corundum (Al2O3), complex formed by a Ca-on-Al substitution and an Y-on-Al substitution, charge 0, spin 1/2, about C1 symmetry, nucleus: O with 4 Al at 1.85 to 1.99 Å, 2.54 Å from the atom with the most spin
functional: DFT-HSE06
¹⁷O principal hyperfine coupling constant (smallest in magnitude): 1.80 MHz
principal component of A(¹⁷O) with the second-largest magnitude: 1.85 MHz
¹⁷O HFC principal value Aii (greatest in magnitude): -25.2 MHz
core-polarization contribution to the ¹⁷O isotropic hyperfine coupling constant: 7.30 MHz

baddeleyite-type HfO2, complex formed by a Sr-on-Hf substitution and a vacancy on the O sublattice, charge -1, spin 1/2, on the O site with 3 Hf at a mean 2.08 Å, about C1 symmetry, nucleus: O with 4 Hf at 2.17 to 2.28 Å, 2.18 Å from the atom with the most spin
functional: DFT-HSE06
¹⁷O principal hyperfine coupling constant (smallest in magnitude): -17.2 MHz
principal component of A(¹⁷O) with the second-largest magnitude: -17.6 MHz
¹⁷O HFC principal value Aii (greatest in magnitude): -34.7 MHz
core-polarization contribution to the ¹⁷O isotropic hyperfine coupling constant: 3.69 MHz